[HSE06@PBE] Al2GeSiO7 (space group Cm), (010) surface, 3.9 Å film: E_vac − E_CBM = 4.1 eV
[rev-vdW-DF2] NbTaN2(100) surface (space group Imm2), film thickness 5.9 Å (remark: doubtful: it includes the strain energy of another functional's geometry): surface energy = 3.4 J/m2
[PBEsol] PdTiSi2(100) surface (space group Pmn21), film thickness 9.8 Å: electron work function = 4.4 eV
[PET-MAD-S 1.6 (machine-learned potential)] IrRu(0001) surface (space group P-3m1), film thickness 8.6 Å: surface energy = 2.3 J/m2
[r2SCAN+rVV10] ReMoS2Te2 (space group Cm) (remark: doubtful: it includes the strain energy of another functional's geometry): formation enthalpy = -0.4 eV atom⁻¹
[PBEsol] PtHfSi (space group F-43m), neutral V_Hf defect, supercell size: 24 atoms, reference: pure elements: energy of formation = 5.3 eV
[WC] In3AlSb4 (space group P-43m) (remark: doubtful: the gap is so narrow that the bands may be crossed or inverted): calculated energy band gap = 0.1 eV
[r2SCAN] Rb3KH2F2 (space group I4/mmm), neutral H vacancy, 32-atom cell, from the pure elements: energy of formation = 1.1 eV